Simulation summary

With r²SCAN, we obtain for Zr7Ag (Fm-3m) a number of interstitial electrons per formula unit of 0.08. Calculations on YPd3Al9 (R32) with r²SCAN yield a number of interstitial electrons per formula unit of 0.49. With r²SCAN, we obtain for Sc12Fe6Ga (Im-3) a number of interstitial electrons per formula unit of 0.25. With r²SCAN, we obtain for CaY12Co6 (Im-3) a number of interstitial electrons per formula unit of 0.52. Calculations on Sc8Hf (I4/mmm) with r²SCAN yield a number of interstitial electrons per formula unit of 0.03. Calculations on Sc16O15 (R-3m) with r²SCAN yield a number of interstitial electrons per formula unit of 0.02. With r²SCAN, we obtain for Ti5Bi (Cmmm) a number of interstitial electrons per formula unit of 0.47. Calculations on Sc3CBi (Cmcm) with r²SCAN yield a number of interstitial electrons per formula unit of 0.15. With r²SCAN, we obtain for Ce8C4O3 (C2/m) a number of interstitial electrons per formula unit of 0.08. Calculations on LaY2Ag (P4/mmm) with r²SCAN yield a number of interstitial electrons per formula unit of 0.13. Calculations on HfTi3 (P63/mmc) with r²SCAN yield a number of interstitial electrons per formula unit of 0.07. With r²SCAN, we obtain for Y3Ni6Ga2 (Im-3m) a number of interstitial electrons per formula unit of 0.12.